First-principles data

Formula; Space group; System; Theory; Remark; Result; experiment
BiSbTe3; R3m; sheet, 1 layer; PBE0@PBE; -; theoretical minimum direct band gap 1.966 eV; -
tetragonal Pb₃S₂Se; No. 139; neutral Cuᵢ, 30-site supercell, all Δμ = 0 relative to the elemental phases; GGA-PBE; doubtful; formation energy E_f 0.86 eV; -
trigonal PbSi₃C₃Sn; No. 156; isolated sheet, 2-layer; r²SCAN; doubtful; workfunction 4.09 eV; -
orthorhombic Al₃PSb₂; No. 44; -; GGA-PBEsol; -; "lattice parameter a 4.194 Å; lattice parameter b 12.58 Å; unit cell dimension c 5.916 Å"; -
tetragonal Mg₂SnSiN₄(100) surface; No. 82; 9.4 Å thick; HSE; -; theoretical Eg 0.57 eV; -
rhombohedral Hg₂STe; No. 160; Au_Hg (next to 3 S and 1 Te), site fraction 1/14; DFT-LDA; -; substitution energy 0.65 eV; -
brookite TiO2; Pbca; (010) surface, 4.6 Å film; DFT-LDA; doubtful: it includes the strain energy of another functional's geometry; surface formation energy 1.00 J/m^2; TiO2 (brookite, Pbca): mean surface energy 1 J/m² (calorimetry)
natisite-type lithium titanosilicate; -; -; HSE; -; theoretical Eg 5.21 eV; -